Simulation summary

compound & space group & system & functional & remark & result \\
\hline
intermetallic Mg4NiPdAl2 & P-6m2, #187 & (3+3) SL & DFT-LDA & doubtful: the k-mesh, or the interpolation on it, may be too coarse & average DOS within approximately ±0.4 eV of the Fermi level 0.334 states/eV per atom \\
LaPtGe2 (lanthanum platinum germanide) & Cmcm, #63 & - & AM05 & - & computed energy gap 0.0 eV \\